| compound | symmetry | case | theory | remark | result |
|---|---|---|---|---|---|
| As-vacancy defect close to the Al2O3-on-InAs(001) interface (InAs termination: In) | - | 2.0 Å inside InAs from interface 1, the cation-terminated top InAs (001) surface capped by Al2O3 | HSE06 hybrid DFT | one site in one model; a metastable level; a nearby site is lower; a lower state of another sort isn't counted; includes a wider rearrangement of the stack; the defect moves or rebonds away from this site; this method missed its lab check | transition level above valence band of InAs (+2/+1) 0.03 eV |
| monoclinic ZrO2 | P21/c | Nb-for-Zr substitution neighboring a Mg-for-Zr substitution (NbZr–MgZr), charge -2, spin 1/2, about C1 symmetry, nucleus: Zr with 7 O at 2.06 to 2.28 Å, 3.44 Å from the atom with the most spin | HSE06 hybrid DFT | - | net spin on the atom (in its Voronoi cell) 0.007 electrons; net s spin on the atom (in its PAW sphere) 0.002 electrons; net d spin on the atom (in its PAW sphere) 0.005 electrons |
| Si2CN4 | Aea2 | Pd on Si's site | HSE06 hybrid DFT | less sure for a partly filled d or f shell; the host's gap may be too narrow | transition level above valence band (+1/0) 0.36 eV; transition level below conduction band (+1/0) 5.42 eV; transition level above valence band (0/-1) 1.54 eV; transition level below conduction band (0/-1) 4.24 eV; transition level above valence band (-1/-2) 3.02 eV; transition level below conduction band (-1/-2) 2.76 eV |
| Aurivillius-phase SrBi2Ta2O9 | Cmc21 | Cu on Bi's site | r2SCAN meta-GGA | - | Bader charge of the Cu atom (defect charge +3) 1.30 e; Bader charge of the Cu atom (defect charge 0) 1.32 e; Bader charge of the Cu atom (defect charge -1) 1.19 e; Bader charge of the Cu atom (defect charge -2) 0.78 e |
| elementary step RuH2(PF3)4* → RuH(PF3)4* + H* on RuAl(100) (Al termination) with CH3 pre-adsorbed at 2.5 per nm² | - | lateral cell area: 1.61 nm² | RPBE//rev-vdW-DF2 | an adsorbed state may be short-lived; only an estimate, as no saddle converged; the reactant is unbound in this method, so this means little | activation barrier from the adsorbed reactant 0.57 eV |
| SiO2 on fully relaxed (001) Si0.25Ge0.75 | - | O atom (bonded to 2 Si at 1.61 Å with an angle of 135°; 3.5 Å from the defect's centre; 2.2 Å into the amorphous SiO2 from the interface) at a Ge dangling bond (backed by two Ge and one Si) with added F (charge 0; 0.2 Å into the amorphous SiO2 from the interface) in a stack | HSE06 ΔSCF | atoms' shifts narrowly missed their lab check; one small model of the interface; the alloy is an ordered stand-in | core-level O 1s binding-energy shift (relative to the mean line inside the amorphous SiO2 without the defect) -0.57 eV |
| cubic Y2O3 | - | Sn-for-Y substitution (SnY), Y site surrounded by 6 O atoms averaging 2.28 Å away, m_tot(q = -2) = 1 μB, m_tot(q = -3) = 0 μB | DD-r2SCAN | one charge is never the lowest (negative U) | transition level above valence band (-2/-3) 6.08 eV; transition level below conduction band (-2/-3) 0.74 eV |
| θ-Al2O3 | C2/m | N migration by the interstitial mechanism, path: the lowest for long-range travel along one line, charge -3 | DFT (PBEsol) | a rival form or path lies close; not checked against measurements | migration volume (positive if pressure raises the barrier) -3.0 Å³; slope of the migration barrier with tensile biaxial strain in the (001) plane 51 meV/%; slope of the migration barrier with tensile strain under uniaxial stress along [100] 82 meV/% |
| bixbyite In2O3 | Ia-3 | Ir on In's site, charge +3, spin 3/2, on the In site with 6 O at a mean 2.18 Å, about S6 symmetry, nucleus: O with 4 In at 2.09 to 2.29 Å, 4.02 Å from the atom with the most spin, mean of 6 alike | r2SCAN on HSE06 geometries | in a test radical the isotropic part was over 25% off the all-electron value | isotropic ¹⁷O hyperfine coupling a -3.48 MHz; axial ¹⁷O hyperfine coupling b (A∥ = a + 2b) -1.36 MHz |
| layered perovskite Sr5Ti4O13 (Ruddlesden-Popper type) with Ba occupying 4 of the Sr sites in every 2 formula units | - | lowest-energy configuration found, zero stress, space group Fmm2 | r2SCAN+rVV10 | not checked against measurements | largest displacement of O from its ideal site 0.10 Å |
| GaP | F-43m | tellurium replacing phosphorus at the gallium core of the Lomer edge dislocation, Burgers vector 1/2⟨110⟩, line along ⟨110⟩, glide plane (001), core structure: 5/7 ring, one defect per 15.4 Å of line | HSE06 on r2SCAN geometries | not checked against measurements; the crystal between the cell's cores is strongly sheared | most stable charge state (at the core, Fermi level at mid-gap) 1 e; most stable charge state (in the bulk, Fermi level at mid-gap) 1 e |
| α-quartz SiO2 | P3221 | N-for-O substitution neighboring a Hf-for-Si substitution (NO–HfSi), lowest-energy configuration for each charge state | DD-r2SCAN | the pair may not be bound; not checked against measurements | relaxation volume (charge 0) 25.7 Å³ |